DFT-PBEsol gives Re_Mo at a ⟨100⟩-type edge dislocation in Mo (space group Im-3m) (b = ⟨100⟩, line direction ⟨011⟩, slip plane (011), defect spacing of 8.9 Å along the line) a distance from Re to its nearest atom (in the bulk) of 2.71 Å and a Löwdin charge of Re (in the bulk) of 0.18 e.